Simulation summary

Calculations on CoNi2RhIr (space group P2_1/m, #11) with DFT (r2SCAN) yield an Ir 5d orbital occupancy per atom of 7.9 and an occupied Ir 5d band center relative to the Fermi level of -3.62 eV.